{"compound": "rhombohedral Sc2BiTe", "space_group": "R3m", "system": "neutral Bi(Sc) center (site 2 of 2), 28-atom cell, from the pure elements", "method": "MACE-MPA-0 (machine-learned potential)", "defect formation energy [eV]": 2.8}
{"compound": "monoclinic La3Pt7Ag2", "space_group": "C2/m", "system": "neutral Vac(Pt) center (7-fold site), 36-atom cell, from the pure elements", "method": "DFT-HSE06", "remark": "doubtful: it includes the strain energy of another functional's geometry", "defect formation energy [eV]": 2.1}
{"compound": "orthorhombic Ir3B2", "space_group": "Fdd2", "system": "neutral Vac(B) center, 30-atom cell, Ir-rich", "method": "PET-OMat-S (machine-learned potential)", "defect formation energy [eV]": 1.4}
{"compound": "monoclinic Zr3Ru2Si4", "space_group": "C2/m", "system": "neutral H(i) center, 27-atom cell, from the pure elements", "method": "DFT-HSE06", "remark": "doubtful: it includes the strain energy of another functional's geometry", "defect formation energy [eV]": 0.2}
{"compound": "monoclinic arsenic monosulfide", "space_group": "C2/m", "system": "neutral S(As) center, 36-atom cell, As-rich", "method": "DFT (LDA)", "remark": "doubtful: it includes the strain energy of another functional's geometry", "defect formation energy [eV]": 0.9}
{"compound": "monoclinic InAl3B4As8", "space_group": "Cm", "system": "neutral As(B) center (site 2 of 4), 48-atom cell, from the pure elements", "method": "DFT-PBEsol", "defect formation energy [eV]": 0.6}
{"compound": "orthorhombic Ga4As3Sb", "space_group": "Pmm2", "system": "neutral Vac(As) center (site 1 of 2), 32-atom cell, from the pure elements", "method": "r2SCAN+D4", "remark": "doubtful: it includes the strain energy of another functional's geometry", "defect formation energy [eV]": 3.8}
{"compound": "monoclinic Ca4LuB3O10", "space_group": "Cm", "system": "neutral Vac(O) center (site 5 of 6), 36-atom cell, from the pure elements", "method": "r2SCAN+D4", "defect formation energy [eV]": 6.7}
{"compound": "trigonal actinium(III) oxide", "space_group": "P-3m1", "system": "neutral Vac(Ac) center, 30-atom cell, Ac-rich", "method": "r2SCAN+D3(BJ)", "remark": "doubtful: it includes the strain energy of another functional's geometry", "defect formation energy [eV]": 13.2}
{"compound": "trigonal Ti3W3Al2C4", "space_group": "P3m1", "system": "neutral Vac(W) center (site 2 of 3), 48-atom cell, from the pure elements", "method": "DFT-r2SCAN", "defect formation energy [eV]": 0.3}
{"compound": "rhombohedral Cd4SnS4Se", "space_group": "R3m", "system": "neutral Cd(S) center (site 1 of 4), 30-atom cell, from the pure elements", "method": "DFT-PBEsol", "remark": "doubtful: it relaxed to a cell whose proportions differ from the given one's by over 8%", "defect formation energy [eV]": 2.9}
{"compound": "trigonal CdHg5Te6", "space_group": "P3m1", "system": "neutral Hg(Te) center (site 3 of 6), 36-atom cell, from the pure elements", "method": "DFT-r2SCAN", "remark": "doubtful", "defect formation energy [eV]": 1.7}
{"compound": "Mg3La4", "space_group": "Cmmm", "system": "neutral Mg vacancy (site 2 of 2), 28-atom cell, Mg-rich", "method": "rMS-RPBEl", "remark": "doubtful: it includes the strain energy of another functional's geometry", "defect formation energy [eV]": 0.9}
{"compound": "orthorhombic Mg3CdSn2O8", "space_group": "Imm2", "system": "neutral Cd(Mg) center (6-fold site), 28-atom cell, from the pure elements", "method": "LAK", "remark": "doubtful: it includes the strain energy of another functional's geometry", "defect formation energy [eV]": 4.0}
{"compound": "trigonal SrSnF6", "space_group": "P312", "system": "neutral Vac(F) center, 24-atom cell, from the pure elements", "method": "DFT-PBEsol", "defect formation energy [eV]": 4.7}
{"compound": "orthorhombic InGaAl3N5", "space_group": "Imm2", "system": "neutral Vac(Al) center (site 2 of 3), 50-atom cell, from the pure elements", "method": "r2SCAN+D3(BJ)-ATM", "defect formation energy [eV]": 9.4}